Task: estimate the r2SCAN result for LaIrO4(100) surface (P21/c) (slab: large).
Answer: adsorption energy E_ads of H at the r2SCAN level -1.296 eV

Q: What does r2SCAN give for ZrNb2C2(103) surface (Immm)?
A: The adsorption energy E_ads of H at the r2SCAN level is -1.06 eV, the OH adsorption energy using the regularized-restored SCAN (r²SCAN) functional is -2.072 eV and the r²SCAN adsorption energy difference ΔE_H − ΔE_OH is 1.02 eV.

Task: estimate the r2SCAN result for the (10-1) surface of Ta4Nb2C5 (C2/m) (slab: large).
Answer: adsorption energy E_ads of H at the r2SCAN level -0.46 eV

Q: What does r2SCAN give for η-Mo3Ni3C(111) surface?
A: The adsorption energy E_ads of H at the r2SCAN level is -0.83 eV.

Task: estimate the r2SCAN result for the (110) surface of Mg2Au3 (I4/mmm).
Answer: adsorption energy E_ads of H at the r2SCAN level 0.01 eV, adsorption energy E_ads of Cl at the r2SCAN level -1.76 eV and r²SCAN adsorption energy difference ΔE_H* − ΔE_Cl* 1.77 eV

Q: What does r2SCAN give for Li2AgSn(111) surface (F-43m)?
A: The adsorption energy E_ads of H at the r2SCAN level is -0.08 eV, the adsorption energy E_ads of Cl at the r2SCAN level is -2.13 eV and the r²SCAN adsorption energy difference ΔE_H* − ΔE_Cl* is 2.05 eV.

Task: estimate the r2SCAN result for PtCu3(111) surface (Pm-3m).
Answer: adsorption energy E_ads of H at the r2SCAN level -0.48 eV, CO adsorption energy using the regularized-restored SCAN (r²SCAN) functional -1.776 eV and r²SCAN adsorption energy difference ΔE_H − ΔE_CO 1.29 eV

Q: What does r2SCAN give for Ti3SiC(100) surface (Pm-3m)?
A: The adsorption energy E_ads of H at the r2SCAN level is -0.851 eV.

Q: What does r2SCAN give for NiIrO4(110) surface (P2/c) (slab: large)?
A: The adsorption energy E_ads of H at the r2SCAN level is -1.72 eV, the CH3 adsorption energy using the regularized-restored SCAN (r²SCAN) functional is -0.67 eV and the r²SCAN adsorption energy difference ΔE_H − ΔE_CH3 is -1.05 eV.

Task: estimate the r2SCAN result for Ta3GaC2(0001) surface (P63/mmc) (slab: large).
Answer: adsorption energy E_ads of H at the r2SCAN level -1.381 eV

Task: estimate the r2SCAN result for Sc5Au4Tl(11-20) surface (R-3m) (slab: large).
Answer: adsorption energy E_ads of H at the r2SCAN level -0.764 eV, CO adsorption energy using the regularized-restored SCAN (r²SCAN) functional -1.63 eV and r²SCAN adsorption energy difference ΔE_H − ΔE_CO 0.87 eV

Task: estimate the r2SCAN result for the (110) surface of Zr2TcAl (Fm-3m) (slab: large).
Answer: adsorption energy E_ads of H at the r2SCAN level -1.241 eV